First-principles data

When MnVB6 (Cm) is calculated with MACE-MPA-0 (machine-learned potential), the average volume per atom is 8 Å³/atom.

We ran PBEsol on C5 Si3 Ti2 (Cm) and found that its average volume per atom is 11 Å³/atom.

We ran r2SCAN on Al6 Pt1 Sr1 (P4/mmm) and found that its average volume per atom is 20 Å³/atom.

When Al3 As6 Ga2 In3 P2 (Cm) is calculated with PBEsol, the average volume per atom is 24 Å³/atom.